half-Heusler LuPtSb (F-43m) was studied in r²SCAN+rVV10, where its crystal density equals 11.74 g cm⁻³, its energy relative to the most stable decomposition products equals 627 meV per atom and its cohesion energy equals 5.18 eV atom⁻¹.

Within DFT-r2SCAN, Be3Al2Th3O12 (Ia-3d, No. 230) is found to have a crystal density of 7.43 g cm⁻³, an energy relative to the most stable decomposition products of 177 meV per atom and a cohesion energy of 6.96 eV atom⁻¹.

Within DFT-r2SCAN, Cs2Ga2O(AsO4)2 (P-1) is found to have a crystal density of 4.28 g cm⁻³, an energy relative to the most stable decomposition products of -1 meV per atom and a cohesion energy of 4.39 eV atom⁻¹.

Within DFT-r2SCAN, CaSc4Rh5 (P4/mmm, No. 123) is found to have a crystal density of 7.12 g cm⁻³, an energy relative to the most stable decomposition products of -3 meV per atom, a cohesion energy of 5.47 eV atom⁻¹ and a total density of states (TDOS) at E_F of 0.28 per eV per atom.

Zn2InPS2 (P3m1, No. 156) was studied in r²SCAN+rVV10, where its crystal density equals 4.37 g cm⁻³, its energy relative to the most stable decomposition products equals 63 meV per atom and its cohesion energy equals 3.32 eV atom⁻¹.

magnesium sulphide (P42/mnm, No. 136) was studied in DFT-r2SCAN, where its crystal density equals 1.99 g cm⁻³, its energy relative to the most stable decomposition products equals 49 meV per atom and its cohesion energy equals 3.95 eV atom⁻¹. In the lab, MgS (Fm-3m) shows a density of 2.68 g/cm³ (pycnometry) and a cohesive energy of 739 kJ/mol (heats of formation).

Within DFT-r2SCAN, CeAlBO5 (C2/c, No. 15) is found to have a crystal density of 5.44 g cm⁻³ and a cohesion energy of 6.66 eV atom⁻¹.

Sc4MgB4ON2 (P-3m1, No. 164) was studied in DFT-r2SCAN, where its crystal density equals 3.82 g cm⁻³, its energy relative to the most stable decomposition products equals 120 meV per atom, its cohesion energy equals 6.14 eV atom⁻¹ and its total density of states (TDOS) at E_F equals 0.18 per eV per atom.

Ac2CuO4 (P4/nmm, No. 129) was studied in r²SCAN+U, where its crystal density equals 9.04 g cm⁻³ and its energy relative to the most stable decomposition products equals 24 meV per atom.

Within DFT-r2SCAN, Mg2NbO2F3 (Pm, No. 6) is found to have a crystal density of 4.14 g cm⁻³ and a cohesion energy of 5.58 eV atom⁻¹.

KSr2Ta3O9 (P63/mmc, No. 194) was studied in DFT-r2SCAN, where its crystal density equals 7.43 g cm⁻³, its energy relative to the most stable decomposition products equals 94 meV per atom and its cohesion energy equals 6.59 eV atom⁻¹.

Within r²SCAN+rVV10, CaPb4Te5 (I4/m) is found to have a crystal density of 7.37 g cm⁻³, an energy relative to the most stable decomposition products of 8 meV per atom and a cohesion energy of 3.46 eV atom⁻¹.

AlB2-type YB2 (P6/mmm) was studied in DFT-r2SCAN, where its crystal density equals 5.04 g cm⁻³, its energy relative to the most stable decomposition products equals -5 meV per atom, its cohesion energy equals 6.13 eV atom⁻¹ and its total density of states (TDOS) at E_F equals 0.28 per eV per atom. When it is measured, the density is 5.07 g/cm³ (AlB2 type, X-ray density).

Within r²SCAN+U+rVV10, Cu(BF4)F (P21/c, No. 14) is found to have a crystal density of 3.41 g cm⁻³ and an energy relative to the most stable decomposition products of 24 meV per atom.

Mn2VO6 (P42/mnm, No. 136) was studied in r²SCAN+U, where its crystal density equals 4.99 g cm⁻³ and its energy relative to the most stable decomposition products equals 16 meV per atom.

Within DFT-PBEsol, Th5In3B (P63/mcm, No. 193) is found to have a crystal density of 10.34 g cm⁻³, an energy relative to the most stable decomposition products of 49 meV per atom and a total density of states (TDOS) at E_F of 0.92 per eV per atom.

RbNaMgSb (P4/nmm) was studied in DFT-r2SCAN, where its crystal density equals 2.95 g cm⁻³, its energy relative to the most stable decomposition products equals 41 meV per atom, its cohesion energy equals 2.04 eV atom⁻¹ and its total density of states (TDOS) at E_F equals 0.15 per eV per atom.

Within r²SCAN+rVV10, SrIrAs (P4/nmm, No. 129) is found to have a crystal density of 8.12 g cm⁻³, an energy relative to the most stable decomposition products of 181 meV per atom, a cohesion energy of 4.90 eV atom⁻¹ and a total density of states (TDOS) at E_F of 0.36 per eV per atom.

Within DFT-r2SCAN, Ta2V3Ge (R-3m, No. 166) is found to have a crystal density of 10.88 g cm⁻³, an energy relative to the most stable decomposition products of 31 meV per atom, a cohesion energy of 5.91 eV atom⁻¹ and a total density of states (TDOS) at E_F of 0.84 per eV per atom.

Within r²SCAN+rVV10, PbGe2Te3 (Cmc21, No. 36) is found to have a crystal density of 6.66 g cm⁻³ and a cohesion energy of 3.26 eV atom⁻¹.

Within DFT-r2SCAN, In6MoO12 (R3, No. 146) is found to have a crystal density of 6.63 g cm⁻³, an energy relative to the most stable decomposition products of 101 meV per atom and a cohesion energy of 4.66 eV atom⁻¹.

AlGe2N4 (I-42d, No. 122) was studied in DFT-r2SCAN, where its crystal density equals 4.74 g cm⁻³, its energy relative to the most stable decomposition products equals 243 meV per atom, its cohesion energy equals 4.67 eV atom⁻¹ and its total density of states (TDOS) at E_F equals 0.17 per eV per atom.

Within r²SCAN+rVV10, Ba4PbBi3O12 (R-3, No. 148) is found to have a crystal density of 8.07 g cm⁻³, an energy relative to the most stable decomposition products of 6 meV per atom, a cohesion energy of 4.74 eV atom⁻¹ and a total density of states (TDOS) at E_F of 0.10 per eV per atom.

Co3Sn3Ge3IrTe6 (R-3, No. 148) was studied in DFT-r2SCAN, where its crystal density equals 7.75 g cm⁻³, its energy relative to the most stable decomposition products equals 12 meV per atom and its cohesion energy equals 3.75 eV atom⁻¹.